Calculated properties

Compound; Space group; Case; Method; Remark; Surface energy σ [J m⁻²]
tetragonal Sn3ZrO8; #113; (100) facet; r²SCAN; -; 1.40
Ti2GaC MAX phase; P63/mmc; (10-11) surface; r²SCAN; -; 2.22
tetragonal Sr5Ge3; #140; (112) facet; r²SCAN; -; 0.62
triclinic SnBeMg11Si11As24; #1; (001) facet; r²SCAN; -; 0.84
cubic Ni2Y2O7; #227; (211) facet, spin-restricted; r²SCAN; -; 1.66
orthorhombic Pt3Nb2S8; #55; (210) facet; r2SCAN+rVV10; may be polar; 0.49
Cu6GaGe; R-3m; (01-15) surface; r²SCAN; -; 1.30
hexagonal SnCu3; #194; (10-10) facet; r2SCAN+rVV10; -; 1.19
monoclinic TcTi15Pb8O39N; #8; (110) facet; r²SCAN; -; 0.77
Sb3Te2S2; C2/m; (110) surface; r2SCAN+rVV10; perhaps lowered by a distortion; 0.23
tetragonal Ni3ZrP3; #139; (107) facet, spin-restricted; r²SCAN; -; 0.97
orthorhombic sodium gallate; #62; (210) facet; r2SCAN+rVV10; -; 1.03
monoclinic Ir11Rh12Tb8Ba4; #10; (001) facet; r²SCAN; -; 0.49
rhombohedral MgBe2P2O8; #146; (21-31) facet; r²SCAN; -; 0.99
orthorhombic SnTi8O; #20; (100) facet; r²SCAN; -; 1.79
orthorhombic V3CP; #63; (130) facet; r²SCAN; -; 1.51